At the M05-2X level, RbZn2Br5 (C2) (cell parameters taken from RbZn2I5) shows a theoretical minimum vertical band gap of 7.351 eV. At the evGW@r²SCAN level, Mg3BN3 (P4/mmm) (-0.75% biaxial strain in the (100) plane) shows a theoretical minimum vertical band gap of 2.208 eV.